{"formula": "rhombohedral ordered Sc₀.₅In₀.₅N", "sg": "R3̄m, rhombohedral", "xc": "LDA", "remark": "without LO-TO splitting", "maximum zone-center phonon frequency (no LO-TO splitting) [1/cm]": 594}